Simulation summary

PbOF⁺ formation from gas-phase PbOF2 (e⁻ + PbOF2 → PbOF⁺ + F + 2e⁻); B2GP-PLYP-D3(BJ)//ωB97X-D3(BJ) (remark: not checked against measurements; a ground state's spin is unsure); 0 K thermochemical threshold energy 12.09 eV
the gas-phase dissociative electron attachment e⁻ + SiOCl(OH) → SiOCl⁻ + OH; PBE0-D3(BJ)//ωB97X-D3(BJ) (remark: not checked against measurements); 0 K thermochemical threshold energy 2.03 eV
gas-phase dissociative ionization e⁻ + RhCp(CO)(py) → RhCp(py)⁺ (rearranged) + CO + 2 e⁻, py: pyridine; r2SCAN-D4//ωB97X-D3(BJ) (remark: not checked against measurements); 0 K thermochemical threshold energy 8.01 eV
gas-phase dissociative electron attachment e⁻ + GaCl3(SMe2) → GaCl2(SMe2) + Cl⁻; ωB97M-V//ωB97X-D3(BJ) (remark: not checked against measurements); 0 K thermochemical threshold energy 0.81 eV